Calculated properties

formula; space group; system; method; remark; isotropic component of the ¹⁷⁷Hf hyperfine tensor [MHz]; ¹⁷⁷Hf anisotropic hyperfine parameter b (A∥ = a + 2b) [MHz]
monoclinic HfO2; P21/c; Ru_i, charge -1, spin 1/2, about C1 symmetry, nucleus: Hf with 7 O at 2.11 to 2.29 Å and 1 Ru at 2.72 Å, 2.72 Å from the atom with the most spin; DD-PBE0 on HSE06 geometries; "hardly checked against measurements for such a metal; this charge is never the stable one; the isotropic part lacks core polarization"; -6.87; -0.48